Crystal & System & Functional & Remark & Result \\
\hline
Si0.5Ge0.5(100)-(2×1), with one H on each dimer atom & reaction Si-H* + SiH2Cl2 → Si-SiH2Cl* + HCl (ligand exchange on a hydrogen-ended surface), 1.22 nm² cell & transition-state theory on HSE06-D3(BJ)//r2SCAN+rVV10 & not checked against measurements; one random arrangement of the alloy & log10 of the reaction rate per free site in s⁻¹ from the gas at 1 Torr and 100 °C -17.3; log10 of the reaction rate per free site in s⁻¹ from the gas at 1 Torr and 200 °C -13.2; log10 of the reaction rate per free site in s⁻¹ from the gas at 1 Torr and 300 °C -10.5; log10 of the reaction rate per free site in s⁻¹ from the gas at 1 Torr and 400 °C -8.6; lg(k/s⁻¹), adsorbed state → TS, at 100 °C -11.3; lg(k/s⁻¹), adsorbed state → TS, at 200 °C -6.2 \\
Si(111) with one H on each top Si atom & etch step (*Si)SiCl3 + HCl(g) → *SiH + SiCl4(g) (HCl breaking the last Si-Si back bond), 1.15 nm² cell & transition-state theory on ωB97M-V//r2SCAN+rVV10 & r2SCAN+rVV10 missed its lab check on barriers & log10 of the reaction rate per free site (s⁻¹) from the gas at 1 Torr and 25 °C -34.2; log10 of the reaction rate per free site (s⁻¹) from the gas at 1 Torr and 250 °C -18.4; log10 of the reaction rate per free site (s⁻¹) from the gas at 1 Torr and 600 °C -9.9; log10 of the rate coefficient in s⁻¹ for crossing the activation barrier from the adsorbed state, 25 °C -28.3; log10 of the rate coefficient in s⁻¹ for crossing the activation barrier from the adsorbed state, 250 °C -11.3 \\
α-cristobalite SiO2(101) with 4.9 single silanols per nm² & etch step (*O)SiF3 + H2O(g) → *OH + SiF3(OH)(g) (H2O breaking the last Si-O back bond; once the site has reacted with 2 HF), 1.63 nm² cell & transition-state theory on r2SCAN+rVV10 & this method missed its lab check on barriers & log10 of the reaction rate per free site (s⁻¹) from the gas at 1 Torr and 25 °C -8.6; log10 of the reaction rate per free site (s⁻¹) from the gas at 1 Torr and 250 °C -4.2; log10 of the reaction rate per free site (s⁻¹) from the gas at 1 Torr and 600 °C -1.8; log10 of the rate coefficient in s⁻¹ for crossing the activation barrier from the adsorbed state, 25 °C -8.1; log10 of the rate coefficient in s⁻¹ for crossing the activation barrier from the adsorbed state, 250 °C 0.7; log10 of the rate coefficient in s⁻¹ for crossing the activation barrier from the adsorbed state, 600 °C 5.5 \\